Calculated properties

tetragonal NbCo<sub>2</sub>Ag in P4/mmm, no. 123, P4/mmm atomic arrangement with 67% mixed pairs | PET-OMat-S (machine-learned potential) | volume per atom: 14 Å^3/atom
orthorhombic La<sub>6</sub>SnPb<sub>2</sub> in Amm2, no. 38, lattice parameters set to La<sub>6</sub>GePb<sub>2</sub> values | GGA-PBEsol | electronic density of states near the Fermi level (within about 0.2 eV): 0.987 states/eV per atom
trigonal K<sub>2</sub>TiN<sub>2</sub> in P-3m1, no. 164 | LDA | volume per atom: 17 Å^3/atom
Na2FeGeS4 in C2, spins parallel | GGA-PBEsol | total magnetic moment per atom: 0.5 μB/atom
monoclinic Rb<sub>2</sub>AsSiH in P2<sub>1</sub>/m, no. 11 | TPSS (remark: doubtful: it includes the strain energy of another functional's geometry) | E<sub>f</sub>: -0.3 eV per atom
orthorhombic Mg<sub>3</sub>As<sub>2</sub>O<sub>8</sub> in Cmce, no. 64 | HSE | computed energy band gap: 5.0 eV
rhombohedral SrAuBi in R3m, no. 160 | r²SCAN | crystallographic density D<sub>x</sub>: 8.819 g/cm3 | mean NN distance: 2.952 Å | lattice constant a: 4.851 Å | c-axis length: 27.37 Å | minimum pair distance r<sub>min</sub> around Au sites: 2.822 Å
tetragonal CeSF in P4/nmm, no. 129, biaxially strained by +1.5% in the (001) plane, cell otherwise fixed | HSE | total magnetic moment per atom: 0.3 μB/atom
triclinic AlS<sub>2</sub> in P-1, no. 2 | BEEF-vdW | volume per atom: 25 Å^3/atom
orthorhombic Zr<sub>2</sub>Ti<sub>2</sub>Zn in Cmmm, no. 65 | PET-OMat-S (machine-learned potential) | volume per atom: 19 Å^3/atom
InAl3BN5 in Cm | GW (G0W0@HSE06) | computed energy band gap: 4.0 eV
trigonal ordered In<sub>0.5</sub>Ga<sub>0.5</sub>P in P3m1, no. 156, biaxially strained by -3% in the (0001) plane | LDA | computed energy band gap: 0.6 eV [experimental value: unstrained In0.5Ga0.5P (phase not stated): band gap = 1.8 eV]
tetragonal ordered NaIn<sub>0.5</sub>Al<sub>0.5</sub>Se<sub>2</sub> in I-4, no. 82 | HSE | computed minimum direct band gap: 3.002 eV
tetragonal SrY<sub>3</sub>Mg<sub>4</sub> in P4/mmm, no. 123 | GGA-PBEsol | E<sub>f</sub>: 0.0 eV per atom
monoclinic C<sub>14</sub>H<sub>8</sub>N<sub>2</sub> in P2<sub>1</sub>, no. 4 | rVV10 (remark: doubtful: this method may have relaxed the cell to another structure than the given one) | computed minimum direct band gap: 2.588 eV
rhombohedral ordered In<sub>0.8</sub>Al<sub>0.2</sub>P<sub>0.8</sub>Sb<sub>0.2</sub> in R3m, no. 160, +1% [0001] uniaxial strain, lateral dimensions fixed | MACE-MPA-0 (machine-learned potential) | strain energy per atom: 0.902 meV per atom | uniaxial normal stress (compression negative): 1.059 GPa
monoclinic ordered Mo<sub>0.75</sub>W<sub>0.25</sub>Te<sub>0.5</sub>S<sub>0.5</sub>Se in Pm, no. 6 | N12-SX | computed energy band gap: 0.8 eV
tetragonal SrMg<sub>2</sub>InGe in I4mm, no. 107 | PET-MAD-S 1.6 (machine-learned potential) (remark: without LO-TO splitting) | highest phonon wavenumber at q = 0 (without LO–TO splitting): 268 1/cm
tetragonal Ca<sub>2</sub>Cu<sub>3</sub>AlSn<sub>4</sub> in P-4m2, no. 115 | GGA-PBEsol | E<sub>f</sub>: -0.3 eV per atom
monoclinic DyHO<sub>2</sub> in P2<sub>1</sub>/m, no. 11 | PBEsol+SOC | largest single-site spin moment (m<sub>max</sub>): 4.755 Bohr magnetons | maximum absolute local orbital moment: 2.653 Bohr magnetons [experimental value: ordered moment = 9.4 μB (monoclinic, for Dy, 4.2 K)]
tetragonal Nb<sub>3</sub>Si<sub>2</sub> in P4/mbm, no. 127, biaxially strained by -3% in the (110) plane | GGA-PBEsol | volume per atom: 15 Å^3/atom
orthorhombic MnPb<sub>4</sub> in Fmmm, no. 69, biaxially strained by +1% in the (001) plane | r²SCAN (remark: not the ground state) | total magnetic moment per atom: 0.0 μB/atom
orthorhombic MoCoSi in Pnma, no. 62 | GGA-PBEsol | θ<sub>D</sub>^el: 557.5 K
ZnPb4Te2Se3 in Cm | r²SCAN | computed minimum direct band gap: 1.193 eV